Simulation summary

B2 RuAl (Pm-3m), Au on Ru's site by GGA-PBEsol (remark: not checked against measurements) → change in defect formation energy at -1.5% volumetric strain under hydrostatic deformation 66 meV, change in defect formation energy at +1.5% volumetric strain under hydrostatic deformation -65 meV, formation energy relative to the unstrained crystal at -2% biaxial strain in the (001) plane 104 meV, formation energy relative to the unstrained crystal at +2% biaxial strain in the (001) plane -74 meV, strain-induced shift in formation energy, uniaxial stress along [100], ε = -1% 17 meV, strain-induced shift in formation energy, uniaxial stress along [100], ε = +1% -14 meV
wurtzite beryllia, $\mathrm{V_{O}}$, in its lowest form at each charge by HSE06 hybrid DFT (remark: not checked against measurements) → formation energy relative to the unstrained crystal at -1.5% hydrostatic volume strain, defect charge 0 -44 meV, formation energy relative to the unstrained crystal at +1.5% hydrostatic volume strain, defect charge 0 37 meV, ΔE$_{form}$ (-2% biaxial strain, (001) plane, q = 0) -112 meV, ΔE$_{form}$ (+2% biaxial strain, (001) plane, q = 0) 52 meV, formation energy change ΔE$_{form}$ of the defect in charge state 0 (uniaxial stress ∥ [100], -1% strain) -17 meV, formation energy change ΔE$_{form}$ of the defect in charge state 0 (uniaxial stress ∥ [100], +1% strain) 13 meV
C (Fd-3m), Ge on C's site next to O on C's site, in its lowest form at each charge by HSE06 hybrid DFT → change in defect formation energy at -1.5% volumetric strain under hydrostatic deformation, charge state +1, Fermi level at the VBM 569 meV, change in defect formation energy at +1.5% volumetric strain under hydrostatic deformation, charge state +1, Fermi level at the VBM -557 meV, change in defect formation energy at -2% biaxial strain in the (001) plane, most favorable orientation, charge state +1, Fermi level at the VBM 1218 meV, change in defect formation energy at +2% biaxial strain in the (001) plane, most favorable orientation, charge state +1, Fermi level at the VBM -1174 meV, formation energy at -1% strain under [110] uniaxial stress relative to the unstrained crystal, charge state +1, energetically most favourable orientation, Fermi level at the valence band maximum 303 meV, formation energy at +1% strain under [110] uniaxial stress relative to the unstrained crystal, charge state +1, energetically most favourable orientation, Fermi level at the valence band maximum -397 meV
β-silicon nitride, $\mathrm{Ge_{Si}}$, in its lowest form at each charge by HSE06 hybrid DFT (remark: not checked against measurements) → formation energy relative to the unstrained crystal at -1.5% hydrostatic volume strain, defect charge 0 100 meV, formation energy relative to the unstrained crystal at +1.5% hydrostatic volume strain, defect charge 0 -98 meV, ΔE$_{form}$ (-2% biaxial strain, (001) plane, q = 0) 204 meV, ΔE$_{form}$ (+2% biaxial strain, (001) plane, q = 0) -196 meV, ΔE$_{form}$ (-1% strain, uniaxial stress ∥ [100], q = 0, most stable orientation) 22 meV, ΔE$_{form}$ (+1% strain, uniaxial stress ∥ [100], q = 0, most stable orientation) -33 meV
ferroelectric orthorhombic hafnium dioxide, ($\mathrm{H_{i}}$ + $\mathrm{V_{Hf}}$) complex, in its lowest form at each charge by HSE06 hybrid DFT (remark: not checked against measurements) → change in defect formation energy at -1.5% volumetric strain under hydrostatic deformation, charge state -3, Fermi level at the VBM 149 meV, change in defect formation energy at +1.5% volumetric strain under hydrostatic deformation, charge state -3, Fermi level at the VBM -154 meV, change in defect formation energy at -2% biaxial strain in the (001) plane for charge state -3, with the Fermi level at the VBM 13 meV, change in defect formation energy at +2% biaxial strain in the (001) plane for charge state -3, with the Fermi level at the VBM -213 meV, formation energy change ΔE$_{form}$ at the VBM for defect charge -3 (uniaxial stress ∥ [100], -1% strain) -20 meV, formation energy change ΔE$_{form}$ at the VBM for defect charge -3 (uniaxial stress ∥ [100], +1% strain) 11 meV
α-quartz SiO2 (P3221), interstitial H next to interstitial O, in its lowest form at each charge by HSE06 hybrid DFT (remark: not checked against measurements) → change in defect formation energy at -1.5% volumetric strain under hydrostatic deformation, charge state -1, Fermi level at the VBM 66 meV, change in defect formation energy at +1.5% volumetric strain under hydrostatic deformation, charge state -1, Fermi level at the VBM -62 meV, change in defect formation energy at -2% biaxial strain in the (001) plane for charge state -1, with the Fermi level at the VBM 160 meV, change in defect formation energy at +2% biaxial strain in the (001) plane for charge state -1, with the Fermi level at the VBM -126 meV, formation energy at -1% strain under [100] uniaxial stress relative to the unstrained crystal, charge state -1, energetically most favourable orientation, Fermi level at the valence band maximum 8 meV, formation energy at +1% strain under [100] uniaxial stress relative to the unstrained crystal, charge state -1, energetically most favourable orientation, Fermi level at the valence band maximum -60 meV
4H-SiC (P63mc), As on Si's site next to interstitial H, in its lowest form at each charge by HSE06 hybrid DFT (remark: the pair may not be bound; not checked against measurements) → change in defect formation energy at -1.5% volumetric strain under hydrostatic deformation, charge state +2, Fermi level at the VBM 91 meV, change in defect formation energy at +1.5% volumetric strain under hydrostatic deformation, charge state +2, Fermi level at the VBM -89 meV, change in defect formation energy at -2% biaxial strain in the (001) plane for charge state +2, with the Fermi level at the VBM 358 meV, change in defect formation energy at +2% biaxial strain in the (001) plane for charge state +2, with the Fermi level at the VBM -36 meV, formation energy at -1% strain under [100] uniaxial stress relative to the unstrained crystal, charge state +2, energetically most favourable orientation, Fermi level at the valence band maximum 151 meV, formation energy at +1% strain under [100] uniaxial stress relative to the unstrained crystal, charge state +2, energetically most favourable orientation, Fermi level at the valence band maximum -4 meV
2H-aluminum nitride, ($\mathrm{H_{i}}$ + $\mathrm{Ge_{Al}}$) complex, in its lowest form at each charge by HSE06 hybrid DFT (remark: the pair may not be bound; not checked against measurements) → change in defect formation energy at -1.5% volumetric strain under hydrostatic deformation, charge state -2, Fermi level at the VBM 270 meV, change in defect formation energy at +1.5% volumetric strain under hydrostatic deformation, charge state -2, Fermi level at the VBM -274 meV, change in defect formation energy at -2% biaxial strain in the (001) plane for charge state -2, with the Fermi level at the VBM 554 meV, change in defect formation energy at +2% biaxial strain in the (001) plane for charge state -2, with the Fermi level at the VBM -748 meV, formation energy at -1% strain under [100] uniaxial stress relative to the unstrained crystal, charge state -2, energetically most favourable orientation, Fermi level at the valence band maximum 106 meV, formation energy at +1% strain under [100] uniaxial stress relative to the unstrained crystal, charge state -2, energetically most favourable orientation, Fermi level at the valence band maximum -134 meV
theta-aluminium oxide, ($\mathrm{H_{i}}$ + $\mathrm{H_{i}}$) complex, in its lowest form at each charge by HSE06 hybrid DFT (remark: not checked against measurements) → formation energy relative to the unstrained crystal at -1.5% hydrostatic volume strain, defect charge 0 119 meV, formation energy relative to the unstrained crystal at +1.5% hydrostatic volume strain, defect charge 0 -114 meV, ΔE$_{form}$ (-2% biaxial strain, (001) plane, q = 0) 274 meV, ΔE$_{form}$ (+2% biaxial strain, (001) plane, q = 0) -224 meV, formation energy change ΔE$_{form}$ of the defect in charge state 0 (uniaxial stress ∥ [100], -1% strain) 71 meV, formation energy change ΔE$_{form}$ of the defect in charge state 0 (uniaxial stress ∥ [100], +1% strain) -64 meV
HZO (Pc, #7), $\mathrm{Sb_{Hf}}$, an ordered alloy, in its lowest form at each charge by HSE06 hybrid DFT (remark: not checked against measurements) → change in defect formation energy at -1.5% volumetric strain under hydrostatic deformation, charge state -1, Fermi level at the VBM 196 meV, change in defect formation energy at +1.5% volumetric strain under hydrostatic deformation, charge state -1, Fermi level at the VBM -187 meV, change in defect formation energy at -2% biaxial strain in the (001) plane for charge state -1, with the Fermi level at the VBM 381 meV, change in defect formation energy at +2% biaxial strain in the (001) plane for charge state -1, with the Fermi level at the VBM -385 meV, formation energy change ΔE$_{form}$ at the VBM for defect charge -1 (uniaxial stress ∥ [100], -1% strain) 44 meV, formation energy change ΔE$_{form}$ at the VBM for defect charge -1 (uniaxial stress ∥ [100], +1% strain) -48 meV
monoclinic zirconium oxide (P2$_{1}$/c, #14), $\mathrm{S_{O}}$, in its lowest form at each charge by HSE06 hybrid DFT (remark: not checked against measurements) → change in defect formation energy at -1.5% volumetric strain under hydrostatic deformation, charge state +2, Fermi level at the VBM 124 meV, change in defect formation energy at +1.5% volumetric strain under hydrostatic deformation, charge state +2, Fermi level at the VBM -156 meV, change in defect formation energy at -2% biaxial strain in the (001) plane for charge state +2, with the Fermi level at the VBM 305 meV, change in defect formation energy at +2% biaxial strain in the (001) plane for charge state +2, with the Fermi level at the VBM -378 meV, formation energy change ΔE$_{form}$ at the VBM for defect charge +2 (uniaxial stress ∥ [100], -1% strain) 1 meV, formation energy change ΔE$_{form}$ at the VBM for defect charge +2 (uniaxial stress ∥ [100], +1% strain) -7 meV
β-Ga2O3 (C2/m), interstitial H next to interstitial O, in its lowest form at each charge by HSE06 hybrid DFT (remark: the pair may not be bound; the supercell may bias an open shell's anisotropy; not checked against measurements) → change in defect formation energy at -1.5% volumetric strain under hydrostatic deformation, charge state +2, Fermi level at the VBM 210 meV, change in defect formation energy at +1.5% volumetric strain under hydrostatic deformation, charge state +2, Fermi level at the VBM -208 meV, change in defect formation energy at -2% biaxial strain in the (001) plane for charge state +2, with the Fermi level at the VBM 405 meV, change in defect formation energy at +2% biaxial strain in the (001) plane for charge state +2, with the Fermi level at the VBM -146 meV, formation energy change ΔE$_{form}$ at the VBM for defect charge +2 (uniaxial stress ∥ [100], -1% strain) 34 meV, formation energy change ΔE$_{form}$ at the VBM for defect charge +2 (uniaxial stress ∥ [100], +1% strain) -28 meV
c-silicon, ($\mathrm{Zn_{Si}}$ + $\mathrm{N_{Si}}$) complex, in its lowest form at each charge by HSE06 hybrid DFT → formation energy relative to the unstrained crystal at -1.5% hydrostatic volume strain, defect charge 0 -212 meV, formation energy relative to the unstrained crystal at -2% biaxial strain in the (001) plane, most stable orientation, defect charge 0 -490 meV, ΔE$_{form}$ (-1% strain, uniaxial stress ∥ [110], q = 0, most stable orientation) -158 meV, ΔE$_{form}$ (+1% strain, uniaxial stress ∥ [110], q = 0, most stable orientation) 44 meV
zinc-blende indium(III) phosphide, $\mathrm{Si_{P}}$, in its lowest form at each charge by HSE06 hybrid DFT → change in defect formation energy at -1.5% volumetric strain under hydrostatic deformation, charge state -1, Fermi level at the VBM 30 meV, change in defect formation energy at +1.5% volumetric strain under hydrostatic deformation, charge state -1, Fermi level at the VBM -31 meV, change in defect formation energy at -2% biaxial strain in the (001) plane, most favorable orientation, charge state -1, Fermi level at the VBM -37 meV, change in defect formation energy at +2% biaxial strain in the (001) plane, most favorable orientation, charge state -1, Fermi level at the VBM -166 meV, formation energy at -1% strain under [110] uniaxial stress relative to the unstrained crystal, charge state -1, energetically most favourable orientation, Fermi level at the valence band maximum -42 meV, formation energy at +1% strain under [110] uniaxial stress relative to the unstrained crystal, charge state -1, energetically most favourable orientation, Fermi level at the valence band maximum -42 meV
hexagonal lanthanum(III) oxide, $\mathrm{C_{O}}$, in its lowest form at each charge by HSE06 hybrid DFT (remark: not checked against measurements) → change in defect formation energy at -1.5% volumetric strain under hydrostatic deformation, charge state -2, Fermi level at the VBM 134 meV, change in defect formation energy at +1.5% volumetric strain under hydrostatic deformation, charge state -2, Fermi level at the VBM -134 meV, change in defect formation energy at -2% biaxial strain in the (001) plane for charge state -2, with the Fermi level at the VBM 46 meV, change in defect formation energy at +2% biaxial strain in the (001) plane for charge state -2, with the Fermi level at the VBM -296 meV, formation energy at -1% strain under [100] uniaxial stress relative to the unstrained crystal, charge state -2, energetically most favourable orientation, Fermi level at the valence band maximum -52 meV, formation energy at +1% strain under [100] uniaxial stress relative to the unstrained crystal, charge state -2, energetically most favourable orientation, Fermi level at the valence band maximum -38 meV
face-centered cubic aluminum, $\mathrm{Zr_{Al}}$ by GGA-PBEsol (remark: this method missed its lab check) → change in defect formation energy at -1.5% volumetric strain under hydrostatic deformation 59 meV, change in defect formation energy at +1.5% volumetric strain under hydrostatic deformation -54 meV, formation energy relative to the unstrained crystal at -2% biaxial strain in the (111) plane 113 meV, formation energy relative to the unstrained crystal at +2% biaxial strain in the (111) plane -48 meV, strain-induced shift in formation energy, uniaxial stress along [100], ε = -1% 9 meV, strain-induced shift in formation energy, uniaxial stress along [100], ε = +1% -14 meV